Computed values

KCu4(PO4)3 [P-1] by r2SCAN shifted to the HSE06 gap => refractive index at 589 nm (at 56° from c) 1.73, refractive index at 589 nm (at 36° from a) 1.82, refractive index at 589 nm (at 31° from b) 1.88
MgZr₃N [Pm3̄m] by DFT-r2SCAN => interband ε2 (3 eV) 15, interband ε2 (5 eV) 5.8
Sr₃Ir₄Zn₄ [I4̄3m] by DFT-r2SCAN => interband ε2 (3 eV) 6.3, interband ε2 (5 eV) 4.6
Ag₈SF₆ [R3̄] by r2SCAN + SOC => valence spin splitting 0.00 meV, valence spin splitting coefficient α 0.00 eV Å, conduction spin splitting 0.00 meV, conduction spin splitting coefficient α 0.00 eV Å
PaIrAl [P6̄2m], recoil-free γ-ray resonance absorption by iridium-193 by DFT-r2SCAN => mean isomer shift against Ir metal 2.04 mm/s
YPd₂GeSi [P4/nmm] by DFT-r2SCAN => reflectance (450 nm) 42 %, reflectance (550 nm) 50 %, reflectance (633 nm) 64 %, reflectance (650 nm) 64 %
Y₃Sn₅Bi₂ [Cmmm] by r2SCAN+rVV10 => formation energy -0.57 eV per atom
Ba₄Sr₄Ca₅ [I4/m] by DFT-r2SCAN => mean Bader basin volume (Ba) 50.3 Å³, mean Bader basin volume (Sr) 50.4 Å³, mean Bader basin volume (Ca) 57.4 Å³
TcI₂Cl₂ [Immm] by r2SCAN+rVV10 shifted to the HSE06 gap => calculated onset above band gap 0.25 eV, onset of direct absorption at 10 per μm 2.19 eV, direct absorption at 589 nm 7.0 per μm, efficiency of an ideal solar cell 0.5 μm thick by direct absorption 22.3 %
Rb2LiYF6 [Fm-3m] by DFT-r2SCAN => volume 15.5 Å³ per atom
LiNiAmF₆ [P3̄1c] by r2SCAN+U => sizes of spin moments (with spin-orbit coupling, Ni) 1.74 μB, sizes of spin moments (with spin-orbit coupling, Am) 5.25 μB, net spin moment (with spin-orbit coupling) 3.85 μB per formula unit
Co₆Ge₂P [P6̄2m] by DFT-r2SCAN => permittivity at 633 nm (ε1) -1.7, permittivity at 633 nm (ε2) 25
Sc₆Rh₅Zn [Immm] by DFT-r2SCAN => permittivity at 633 nm (ε1) -4.8, permittivity at 633 nm (ε2) 8.9
Bi₂Cu₄S₅ [R3̄m] by DFT-r2SCAN => electrons per atom (filled shells, Bi 6s) 2.0, band centre from the Fermi level (filled shells, Bi 6s) -11.18 eV, electrons per atom (filled shells, Bi 6p) 2.4, electrons per atom (filled shells, Cu 3d) 9.6, band centre from the Fermi level (filled shells, Cu 3d) -2.37 eV, electrons per atom (filled shells, S 3p) 4.8
BaSrSi [P4/nmm] by DFT-r2SCAN => field gradient Vzz (Ba) 3.49 ×10²¹ V/m², field gradient's asymmetry (Ba) 0.00, quadrupole coupling size (Ba) 19.9 MHz, highest NQR line (Ba) 9.96 MHz, field gradient Vzz (Sr) -0.054 ×10²¹ V/m², field gradient's asymmetry (Sr) 0.00
Ga₅P₃Se₂S [Pmm2] by DFT-r2SCAN => elastic constant (C11) 135 GPa, elastic constant (C12) 15.0 GPa, elastic constant (C13) 38.8 GPa, elastic constant (C22) 136 GPa, elastic constant (C23) 38.8 GPa, elastic constant (C33) 93.3 GPa
Sc₃O₂N [Immm] by DFT-r2SCAN => interband ε2 (3 eV) 0.79, interband ε2 (5 eV) 2.1
V₄Mo₂O₁₃ [P1] by r2SCAN+U => magnetisation 0.30 T
HfZrCSe [P3̄m1] by DFT-r2SCAN => resistivity times mean free path along worst axis 55.5 ×10⁻¹⁶ Ω m²
Ca₂Zn₂GeSi [P6̄m2] by DFT-r2SCAN => sunlight absorbed by an opaque piece 49 %, daylight through a 10 nm film 16 %, width of hyperbolic range 0.00 eV, mean interband ε2 from 800 to 2500 nm 10
Cu₂ScAlO₄ [P3̄m1] by DFT-r2SCAN => distance to the next valence band 0.00 eV
SrAgZnAl₂ [Imm2] by DFT-r2SCAN => calculated band gap 0.00 eV
C₁₂H₈CaN₂O₆ [P2₁/c] by r2SCAN+rVV10 => elastic constant (C46) 6.5 GPa
Sr2Pt2Sb [Immm] by r2SCAN+rVV10 => shear modulus 37.8 GPa, Young's modulus 98.3 GPa, Poisson ratio 0.30, density 9.33 g/cm³, hydrostatic bulk modulus 80.8 GPa, universal anisotropy index 0.51